Within r²SCAN-D4//ωB97X-D3(BJ), the gas-phase dissociative ionization e⁻ + SnMe3(SiH3) → SnMe2(SiH3)⁺ + CH3 + 2 e⁻ (remark: not checked against measurements) is found to have a thermodynamic threshold (T = 0 K) of 9.14 eV.
Within HSE06 on r²SCAN+rVV10 geometries, few-layer MoS2 (5 layers, AbA BcB AbA CaC AbA stacking order) (sites lettered from the bottom, anions in capitals) (remark: not checked against measurements) is found to have an atom-averaged electrostatic potential of layer 2 minus that of layer 1 (counting from the bottom) of -42.2 mV, an atom-averaged electrostatic potential of layer 3 minus that of layer 2 (counting from the bottom) of 50.8 mV, an atom-averaged electrostatic potential of layer 4 minus that of layer 3 (counting from the bottom) of 50.7 mV and an atom-averaged electrostatic potential of layer 5 minus that of layer 4 (counting from the bottom) of -56.2 mV.